Calculated properties

The H_i–Al_Y pair in cubic Y2O3 (space group No. 206) (charge 0, spin 1/2, on the Y site with 6 O at a mean 2.28 Å, about C1 symmetry, nucleus: Y with 6 O at 2.20 to 2.46 Å, 3.97 Å from the atom with the most spin) was studied in HSE06 (remark: this charge is never the stable one; the isotropic part lacks core polarization), where its yttrium-89 principal hyperfine coupling closest to zero equals -14.4 MHz, its intermediate-magnitude principal value of the ⁸⁹Y hyperfine tensor equals -14.5 MHz and its ⁸⁹Y principal hyperfine coupling constant (largest in magnitude) equals -21.7 MHz.